According to DFT-r2SCAN, LiCuMn3Se4 in P3m1 has a ΔE<sub>f</sub> of -0.9 eV per atom.
At the r2SCAN+U level, Ca4NiO5 in P4/nmm shows a ΔE<sub>f</sub> of -2.8 eV per atom.
According to DFT-r2SCAN, V<sub>3</sub>W<sub>5</sub>Cu<sub>2</sub> in P2<sub>1</sub>/m, monoclinic has a ΔE<sub>f</sub> of -0.1 eV per atom.
According to DFT-r2SCAN, CaRuGe<sub>2</sub> in P2<sub>1</sub>/m, monoclinic (spin-paired calculation) has a ΔE<sub>f</sub> of -0.5 eV per atom.
At the DFT-r2SCAN level, Sr<sub>2</sub>Ca<sub>3</sub>O<sub>5</sub> in P2<sub>1</sub>/m, monoclinic shows a ΔE<sub>f</sub> of -3.1 eV per atom.
At the DFT-r2SCAN level, Ba3FeTiN4 in Cmce shows a ΔE<sub>f</sub> of -1.1 eV per atom.
At the DFT-r2SCAN level, CoIr<sub>3</sub> in I4/mmm, tetragonal shows a ΔE<sub>f</sub> of 0.0 eV per atom.
According to DFT-r2SCAN, GeSeS<sub>2</sub> in P2<sub>1</sub>2<sub>1</sub>2<sub>1</sub>, orthorhombic has a ΔE<sub>f</sub> of -0.2 eV per atom.
At the r2SCAN+U level, Ni<sub>2</sub>Ga<sub>2</sub>O<sub>5</sub> in C2/m, monoclinic shows a ΔE<sub>f</sub> of -1.8 eV per atom.
According to DFT-r2SCAN, ZrMnAu2 in Fm-3m has a ΔE<sub>f</sub> of -0.5 eV per atom.
At the DFT-r2SCAN level, FeB4 in Pnnm shows a ΔE<sub>f</sub> of -0.1 eV per atom.
According to DFT-r2SCAN, BiRuSiO<sub>5</sub> in C2/c, monoclinic has a ΔE<sub>f</sub> of -1.8 eV per atom.
At the DFT-r2SCAN level, Cu<sub>11</sub>O<sub>5</sub> in P-1, triclinic shows a ΔE<sub>f</sub> of -0.4 eV per atom.
At the DFT-r2SCAN level, NiCu<sub>6</sub>Sn in Pmma, orthorhombic shows a ΔE<sub>f</sub> of 0.0 eV per atom.
According to r2SCAN+rVV10, RuO<sub>3</sub> (ruthenium trioxide) in P-1, triclinic has a ΔE<sub>f</sub> of -0.7 eV per atom.
At the DFT-r2SCAN level, Ti<sub>3</sub>Nb<sub>2</sub>Sb in P3c1, trigonal shows a ΔE<sub>f</sub> of -0.3 eV per atom.
According to r2SCAN+rVV10, SnS<sub>3</sub> in P1, triclinic has a ΔE<sub>f</sub> of -0.4 eV per atom.
At the r2SCAN+U level, Ba2NiPdO5 in P21/c shows a ΔE<sub>f</sub> of -1.9 eV per atom.
According to DFT-r2SCAN, V<sub>4</sub>MnFe<sub>2</sub> in P4/mmm, tetragonal has a ΔE<sub>f</sub> of -0.1 eV per atom.
According to DFT-r2SCAN, Pu2C3-type thorium sesquicarbide has a ΔE<sub>f</sub> of -0.4 eV per atom.
According to DFT-r2SCAN, Fe5Co3Al20 in Amm2 has a ΔE<sub>f</sub> of -0.3 eV per atom.
According to DFT-r2SCAN, Tl4TiO4 in P21/m has a ΔE<sub>f</sub> of -1.6 eV per atom.
According to DFT-r2SCAN, bct5 silicon (spin-paired calculation) has a ΔE<sub>f</sub> of 0.4 eV per atom.
At the r2SCAN+rVV10 level, FeSc<sub>2</sub>TaS<sub>6</sub> in P6<sub>3</sub>/mcm, hexagonal shows a ΔE<sub>f</sub> of -1.5 eV per atom.